DFT results

Q: What does DFT (r2SCAN) give for DyAuGe (P63mc)?
A: The density ρ is 11.55 g cm⁻³, the E_hull (compound itself excluded from the hull) is -99 meV atom⁻¹ and the N(E_F) is 0.11 per eV per atom.

Task: estimate the DFT (r2SCAN) result for defect chalcopyrite magnesium gallium selenide.
Answer: density ρ 4.44 g cm⁻³, E_hull (compound itself excluded from the hull) -15 meV atom⁻¹ and atomization energy per atom 3.44 eV/atom

Q: What does DFT (r2SCAN) give for RuSi2 (Cmce)?
A: The density ρ is 6.25 g cm⁻³, the E_hull (compound itself excluded from the hull) is -47 meV atom⁻¹ and the atomization energy per atom is 5.78 eV/atom.

Q: What does r2SCAN+U give for Ca2AlCrO5 (Ima2)?
A: The density ρ is 3.75 g cm⁻³ and the E_hull (compound itself excluded from the hull) is 2 meV atom⁻¹.

Task: estimate the r2SCAN+rVV10 result for AgAlSnTe4 (I-4).
Answer: density ρ 5.47 g cm⁻³, E_hull (compound itself excluded from the hull) 9 meV atom⁻¹ and atomization energy per atom 3.19 eV/atom

Q: What does DFT (r2SCAN) give for Cu2I6Tc (R-3)?
A: The density ρ is 5.36 g cm⁻³, the E_hull (compound itself excluded from the hull) is 28 meV atom⁻¹ and the atomization energy per atom is 2.61 eV/atom.

Q: What does r2SCAN+U give for F8K2Ni3 (C2/m)?
A: The density ρ is 3.50 g cm⁻³ and the E_hull (compound itself excluded from the hull) is 59 meV atom⁻¹.

Task: estimate the DFT (r2SCAN) result for BGeLiO4 (I-4).
Answer: density ρ 3.67 g cm⁻³, E_hull (compound itself excluded from the hull) -16 meV atom⁻¹ and atomization energy per atom 5.55 eV/atom

Q: What does DFT (r2SCAN) give for FeGa (R-3m)?
A: The density ρ is 7.85 g cm⁻³, the E_hull (compound itself excluded from the hull) is 12 meV atom⁻¹, the atomization energy per atom is 3.86 eV/atom and the N(E_F) is 0.48 per eV per atom.

Task: estimate the DFT (r2SCAN) result for Hf3O8Si (I-42m).
Answer: density ρ 9.07 g cm⁻³, E_hull (compound itself excluded from the hull) 58 meV atom⁻¹ and atomization energy per atom 7.44 eV/atom

Q: What does DFT (r2SCAN) give for Cu9La2Mn3Sb7 (P-6)?
A: The density ρ is 7.71 g cm⁻³, the E_hull (compound itself excluded from the hull) is 73 meV atom⁻¹, the atomization energy per atom is 3.67 eV/atom and the N(E_F) is 0.11 per eV per atom.

Q: What does DFT (r2SCAN) give for As3Ti4 (I-43d)?
A: The density ρ is 6.15 g cm⁻³, the E_hull (compound itself excluded from the hull) is 39 meV atom⁻¹, the atomization energy per atom is 4.90 eV/atom and the N(E_F) is 0.84 per eV per atom.

Q: What does DFT (r2SCAN) give for CoNbSi (Pnma)?
A: The density ρ is 7.55 g cm⁻³, the atomization energy per atom is 5.97 eV/atom and the N(E_F) is 0.251 per eV per atom.

Task: estimate the r2SCAN+U result for Li2VF5 (C2/c).
Answer: density ρ 3.18 g cm⁻³ and E_hull (compound itself excluded from the hull) 2 meV atom⁻¹

Q: What does DFT (r2SCAN) give for ReAlGe (I4mm)?
A: The density ρ is 11.14 g cm⁻³, the E_hull (compound itself excluded from the hull) is -22 meV atom⁻¹ and the atomization energy per atom is 5.22 eV/atom.

Task: estimate the r2SCAN+rVV10 result for As2Rb2Se6Sn (P-3).
Answer: density ρ 4.56 g cm⁻³, E_hull (compound itself excluded from the hull) -15 meV atom⁻¹ and atomization energy per atom 3.15 eV/atom